hexagonal gallium mononitride, (Ca_Ga + In_Ga) complex, charge +1, spin 1, about Cs symmetry, nucleus: Ca with 5 N at 2.19 to 2.90 Å, part of the defect, 2.26 Å from the atom with the most spin; PBEsol on HSE06 geometries; eQV_zz/h for ⁴³Ca: 2.06 MHz; spin-up minus spin-down electron count in the atom's Voronoi cell: 0.056 electrons
rutile tin(IV) oxide (space group P4₂/mnm), Ca_Sn, charge 0, spin 1, about C2v symmetry, nucleus: Ca with 6 O at 2.17 to 2.38 Å, part of the defect, 2.38 Å from the atom with the most spin; PBEsol on HSE06 geometries; eQV_zz/h for ⁴³Ca: -3.72 MHz; spin-up minus spin-down electron count in the atom's Voronoi cell: -0.007 electrons